Simulation summary

HF₂⁻-mediated Si–N bond scission in the SiBN model cluster Si(NH₂)₃-NHBH₂ in water, 3 further explicit waters, etchant at 1 mol/L, an alternative to the lowest path found, associative path; LC-ωPBE-D3(BJ)/SMD//B3LYP-D4 (remark: this method missed its lab check; ωB97M-V's Si-N barriers are far below those from measured etch rates); Gibbs energy barrier at 25 °C (largest rise from the reactants or any minimum reached first) 98.3 kJ/mol
gas-phase dissociative electron attachment e⁻ + TaCl4(OSiMe3) → TaCl4⁻ + OSiMe3; ωB97M-V//ωB97X-D3(BJ) (remark: not checked against measurements; a ground state's spin is unsure); thermochemical threshold energy at 0 K 2.92 eV
Zr [#194], interstitial H diffusion, no tunneling, in the fastest direction, nearly isotropic, under 1 bar of H2, as if the solution stayed dilute and no compound formed; PBEsol + harmonic transition-state theory on rescaled r2SCAN geometries and vibrations (remark: the same calculation in r2SCAN missed its lab check on activation energies; beyond the dilute limit, so only a formal value); log10 of the permeability in atoms/(m s) (100 °C) 20.8; log10 of the permeability in atoms/(m s) (400 °C) 20.2; log10 of the permeability in atoms/(m s) (800 °C) 19.9
OH⁻-induced Si–O scission of Si(OSiH₃)₂(NH₂)-OSiH₃ (SiON cluster model) in water, 3 further explicit waters, etchant at 1 mol/L, associative path; ωB97M-V/SMD//B3LYP-D4 (remark: this method missed its lab check); electronic energy of the reactant complex relative to the separated reactants -32.3 kJ/mol; electronic energy of the first transition state relative to the separated reactants (Si-O forms) -36.5 kJ/mol; electronic energy of the intermediate relative to the separated reactants (adduct) -94.4 kJ/mol; electronic energy of the second transition state relative to the separated reactants (Si-O breaks) -55.0 kJ/mol; electronic energy of the product complex relative to the separated reactants -112.6 kJ/mol
isolated neutral Se–Y atom pair, lowest electronic state found, head-on collision, by centre-of-mass energy; scalar-relativistic Hartree-Fock (remark: not checked against measurements); distance of closest approach (at 1000 eV) 0.622 Å; distance of closest approach (at 3000 eV) 0.4414 Å
an O vacancy in amorphous In-Ga-Zn oxide (In:Ga:Zn = 1:1:2), mean over sites, Fermi level at the conduction band minimum, against ½O2; r²SCAN (remark: a learned potential made the glass; not checked against measurements); formation energy (charge +2) 3.35 eV
amorphous InGaZnO₄, In atom (bonded to 6 O; 3.92 Å from the defect) at an O vacancy holding one H (charge +1; as H on metal; the missing O was bonded to 1 In and 2 Ga; nearest metals Ga at 1.9 Å, Ga at 2.1 Å, In at 2.3 Å, Zn at 2.8 Å and Zn at 3.1 Å); HSE06 on r2SCAN geometries (remark: such values missed their lab check, which had only other elements; a learned potential made the glass; includes a lasting rearrangement of the glass; the sign means little, as η is near 1); quadrupole coupling C_Q of ¹¹⁵In -132 MHz
substitutional chlorine impurity (Cl_O) in an amorphous oxide of In and Zn in the atomic ratio 1:1, charge +1, as a chloride ion, with Cl bonded to In at 2.50 Å, In at 2.58 Å, In at 2.86 Å, In at 2.92 Å; r²SCAN (remark: a learned potential made the glass); highest harmonic wavenumber of the defect's atoms, with the host held 282 cm-1; Bader charge of that Cl -0.63 e